crystal; case; theory; remark; infrared intensity I⊥ (per cell, field perpendicular to the surface plane) [km/mol]
SiO2(101) (α-cristobalite, 4.9 single silanols/nm²); "band of the bend of OH bonded to Si (the highest in wavenumber of 3 such; one mode per cell) at the reacting site before the step Hf-O-H* + TiCl4 → Hf-O-TiCl3* + HCl (earlier: HfCl4 binds at O-H and loses Cl as HCl, then H2O replaces the grafted group's Cl with OH, releasing HCl (three times)), 1.6 nm² surface cell"; rev-vdW-DF2; not checked against measurements; 33